Task: estimate the PBEsol on rescaled r2SCAN geometries result for vacancy-trapped nitrogen in gold (Au) (space group Fm-3m) (equilibrium vacancies, 1 bar NH₃ + 1 bar H₂, compound formation excluded) (remark: not checked against measurements).
Answer: log10 of the solubility in N atoms per host atom (100 °C) -63.9, log10 of the solubility in N atoms per host atom (400 °C) -34.3 and log10 of the solubility in N atoms per host atom (800 °C) -20.4

Q: What does r2SCAN give for a Nᵢ center in tantalum disilicide (TaSi₂) (space group P6₂22) (p(NH₃) = p(H₂) = 1 bar, assuming no compound formation) (remark: not checked against measurements)?
A: The log10 of the solubility in N atoms per host atom (100 °C) is -32.1, the log10 of the solubility in N atoms per host atom (400 °C) is -17.4 and the log10 of the solubility in N atoms per host atom (800 °C) is -10.3.